With r2SCAN, we obtain for C54-TiSi2(010) contact on Si(001) with C_Si at the interface (sheet concentration of 1.35×10¹⁴ atoms/cm²) (remark: another sort of site lies lower; the contact is strongly strained; an idealized interface; this method failed its lab check) an energy relative to the main interface site (as an interstitial, in the interior of C54-TiSi2) of 1.76 eV and an energy relative to the main interface site (in place of Si, in the interior of C54-TiSi2) of 2.82 eV.
Calculations on tantalum (110)/1L tin diselenide with r²SCAN+rVV10 (remark: the sheet didn't stay whole) yield a unrelaxed work of separation of 6.394 J/m², a spacing of 1.88 Å, a work function of the contact of 4.901 eV and a change of vacuum level on adding the sheet of 0.741 eV.
With r²SCAN with HSE06 band edges, we obtain for a ScCu2Ga/indium phosphide (100) Schottky contact (remark: this method failed its lab check) an electron barrier of 0.08 eV and a hole barrier of 1.26 eV.
With r²SCAN with HSE06 band edges, we obtain for TiGa3 on BAs(001) (remark: this method failed its lab check) an electron barrier of 1.14 eV and a hole barrier of 0.62 eV.
With r2SCAN, we obtain for crystalline TaZrC2 on amorphous hafnium oxide (remark: a learned potential made the glass; this method failed its lab check) an effective work function of 3.877 eV.
With r²SCAN+rVV10, we obtain for cubic YPd3 (111)/tetragonal Ti3Ge (101) a work of separation of 3.29 J/m², a shortest distance across of 2.38 Å and a contact potential of 0.41 eV.
Calculations on Pnma NiSi(001) on Fm-3m SrSe(100) with r²SCAN+rVV10 (remark: this method failed a lab check: work of separation) yield a work of separation of 0.83 J/m².
Calculations on the B2 HoHg (100)/cubic Mg3NF3 (100) interface with r²SCAN+rVV10 with HSE06 band edges (remark: this method failed a lab check: a barrier's change between two metals on one substrate; 4f levels left out) yield an electron barrier of 1.55 eV and a hole barrier of 3.93 eV.
With r2SCAN, we obtain for the gallium nitride–amorphous Ti0.7Nb0.3O2.15 interface (remark: a learned potential made the glass) an insulator density of 3.270 g/cm³ and an insulator's optical permittivity of 4.097.
With r²SCAN with HSE06 band edges, we obtain for TaRh3 on β-Ga2O3(100) (remark: this method failed its lab check) an electron barrier of 0.63 eV and a hole barrier of 3.56 eV.
With r²SCAN+rVV10 with HSE06 band edges, we obtain for the cubic antiperovskite Sr3BiN (100)/tetragonal silver pertechnetate (001) heterointerface a valence offset (film less substrate) of 2.38 eV and a conduction offset (film less substrate) of 0.59 eV.
With r²SCAN+rVV10, we obtain for D03-ordered triiron aluminide (100)/tetragonal iron platinum (001) a work of separation of 4.55 J/m², a shortest distance across of 2.26 Å and a contact potential of -0.49 eV.
With r²SCAN+rVV10, we obtain for Fm-3m NbC(100) on Pnma GdScO3(001) a shortest distance across of 2.04 Å and an interface dipole of 0.65 eV.
Calculations on lithium in rhodium at 900 K with r2SCAN yield a free energy of segregation to grain boundaries of -0.223 eV, a segregation energy at the deepest site of -0.276 eV and a volume added per dissolved atom of -1.896 Å³.
With r²SCAN+rVV10, we obtain for tetragonal hafnium dihydride (101)/cubic strontium selenide (100) (remark: this method failed a lab check: work of separation) a work of separation of 0.65 J/m².
Calculations on cubic tantalum nitride (100)/trigonal silicon nitride (10-10) with r²SCAN+rVV10 yield a shortest distance across of 1.68 Å and an interface dipole of -2.79 eV.
With r²SCAN with hybrid band edges, we obtain for the gallium nitride–amorphous Zr0.8Mg0.2O1.8 interface (remark: a learned potential made the glass) a hole barrier of 1.102 eV.
Calculations on P4/nmm LaOBr(001) on Im-3m W(100) with r²SCAN+rVV10 (remark: an idealized interface; this method failed its lab check) yield an inverse interface capacitance with relaxed ions of -1.3 m²/F and an added equivalent oxide thickness with relaxed ions of -0.4 Å.
With r²SCAN+rVV10, we obtain for marcasite-type nickel diantimonide (010)/cubic V3Sn (100) a shortest distance across of 2.56 Å and a contact potential of 1.22 eV.
With r²SCAN+rVV10, we obtain for titanium nitride (001)/sinoite-structured disilicon dinitride oxide (010) a spacing of 2.07 Å.
With r²SCAN+rVV10 with HSE06 band edges, we obtain for the hexagonal yttrium disilicide (10-10)/cubic gallium phosphide (110) interface (remark: this method failed a lab check: a barrier's change between two metals on one substrate) an electron barrier of 1.14 eV and a hole barrier of 1.08 eV.
With r2SCAN, we obtain for a ditantalum silicide/silicon (100) Schottky contact, with Pt segregation an interface energy of 0.98 J/m².
With r²SCAN+rVV10, we obtain for titanium (0001)/boron nitride (110) (zinc blende type) a spacing of 1.77 Å.
Calculations on cubic lutetium monosulfide (100)/H-phase Ti2AlN (0001) with r²SCAN+rVV10 yield a work of separation of 2.38 J/m², a shortest distance across of 2.51 Å and a contact potential of -2.43 eV.